Computed values

1. interstitial H in amorphous InGaZnO4 (cooled at 3 K/ps), 168-atom sample no. 1, Fermi level at the conduction band minimum, against ½H2: DFT-r2SCAN (remark: a learned potential made the glass; the activation energy is too high, to judge by measurements; corrected for the glass's own relaxation) lowest formation energy plus long-range migration barrier (charge +1) 0.18 eV